DFT results

Calculations on chromium gallium carbide in R-3m with PBEsol yield a total magnetic moment per atom of 0.37 Bohr magnetons per atom.
With HSE06, we obtain for CsRbCdNiF6 in F-43m (remark: not the ground state) a total magnetic moment per atom of 0.20 Bohr magnetons per atom.
Calculations on the (100) surface of Co2N in Pnnm (4.2 Å film) with WC yield a total magnetic moment per atom of 0.25 Bohr magnetons per atom.
Calculations on a (110)-oriented manganese gallate surface in C2/m (14.3 Å thick layer) with PBEsol (remark: not the ground state) yield a total magnetic moment per atom of 0.71 Bohr magnetons per atom.
Calculations on Ti5Mn4Ru in P4/mmm with r²SCAN (remark: doubtful) yield a total magnetic moment per atom of 0.34 Bohr magnetons per atom.
With PBEsol, we obtain for a (010)-oriented Ru3Pt2Ni surface in Cm (8.1 Å thick layer) a total magnetic moment per atom of 0.14 Bohr magnetons per atom.
With PBEsol, we obtain for the (10-10) surface of TiMnGaC in P63mc (7.7 Å film) a total magnetic moment per atom of 0.32 Bohr magnetons per atom.
With r²SCAN, we obtain for a (10-10)-oriented Mg2Eu surface in P63/mmc (10.8 Å thick layer) a total magnetic moment per atom of 2.52 Bohr magnetons per atom.
With r²SCAN, we obtain for a (10-10)-oriented Fe3Sn surface in P63/mmc (9.3 Å thick layer) a total magnetic moment per atom of 1.90 Bohr magnetons per atom.
With r²SCAN, we obtain for a (100)-oriented W4Mn surface in I4/m (10.3 Å thick layer) a total magnetic moment per atom of 0.57 Bohr magnetons per atom.
Calculations on a (110)-oriented CsUAuSe3 surface in Cmcm (12.0 Å thick layer) with PBEsol yield a total magnetic moment per atom of 0.33 Bohr magnetons per atom.
With HISS, we obtain for a (100)-oriented Fe2Ir surface in C2/m (8.3 Å thick layer) a total magnetic moment per atom of 2.53 Bohr magnetons per atom.
Calculations on BaSr3Cu2Si4O14 in Cm with AM05+U yield a total magnetic moment per atom of 0.08 Bohr magnetons per atom.
With r²SCAN, we obtain for Sr2CeIrO6 in P21/c a total magnetic moment per atom of 0.10 Bohr magnetons per atom.
With PBEsol, we obtain for the (100) surface of Ce2Fe2O3S2 in I4/mmm (5.8 Å film) a total magnetic moment per atom of 0.55 Bohr magnetons per atom.
Calculations on TaMnCo2 in Fm-3m with PBEsol yield a total magnetic moment per atom of 1.45 Bohr magnetons per atom.
Calculations on Ta2MnFe in P4/mmm with r²SCAN yield a total magnetic moment per atom of 0.22 Bohr magnetons per atom.
With HISS, we obtain for AuBe5-type UPt5 a total magnetic moment per atom of 0.31 Bohr magnetons per atom.
Calculations on a (010)-oriented MnCu2Zn6 surface in C2/m (3.8 Å thick layer) with HSE06 (remark: not the ground state) yield a total magnetic moment per atom of 0.47 Bohr magnetons per atom.
Calculations on GdSn2 in Cmcm with v2-sregTM yield a total magnetic moment per atom of 2.36 Bohr magnetons per atom.
With HSE06, we obtain for the (100) surface of K2TiF5 in Immm (9.9 Å film) a total magnetic moment per atom of 0.12 Bohr magnetons per atom.
Calculations on Mo2VSe6 in Cm with LDA yield a total magnetic moment per atom of 0.05 Bohr magnetons per atom.
With TM, we obtain for Ti4CrWGa4 in P4/m a total magnetic moment per atom of 0.24 Bohr magnetons per atom.
With r2SCAN+rVV10, we obtain for a (110)-oriented Ti2CoPd surface in P4/mmm (4.0 Å thick layer) (remark: doubtful) a total magnetic moment per atom of 0.23 Bohr magnetons per atom.
Calculations on a (010)-oriented MnCo3Ga2 surface in Cmmm (17.8 Å thick layer) with PBEsol yield a total magnetic moment per atom of 0.75 Bohr magnetons per atom.
With WC, we obtain for a thin film exposing the (110) face of MnAu8Cu2 (roughly 8 angstroms thick, using the ordered phase's crystallographic axes, outermost gold atoms replaced by mercury) a total magnetic moment per atom of 0.39 Bohr magnetons per atom.
With BEEF-vdW, we obtain for a (010)-oriented Ru3CoNi2 surface in Cm (6.5 Å thick layer) a total magnetic moment per atom of 0.36 Bohr magnetons per atom.
With PBEsol, we obtain for a (10-10)-oriented MnNi3Ga2 surface in P-3m1 (10.5 Å thick layer) a total magnetic moment per atom of 0.63 Bohr magnetons per atom.
With PBEsol, we obtain for the (100) surface of Pd5Ni2 in I4/mmm (5.4 Å film) (remark: doubtful: the cells may differ in a second way, such as a distortion that only some of them made, so their differences needn't come from the stated change) a total magnetic moment per atom of 0.41 Bohr magnetons per atom.
Calculations on a 2D sheet of manganese disulfide in R-3m (number of layers: 1) with HSE06 yield a total magnetic moment per atom of 1.00 Bohr magnetons per atom.
With PBEsol, we obtain for a (010)-oriented NpPt surface in Cmcm (10.3 Å thick layer) a total magnetic moment per atom of 2.03 Bohr magnetons per atom.
Calculations on a (110)-oriented TiIrCoSi surface in F-43m (4.2 Å thick layer) with r²SCAN (remark: not the ground state) yield a total magnetic moment per atom of 0.11 Bohr magnetons per atom.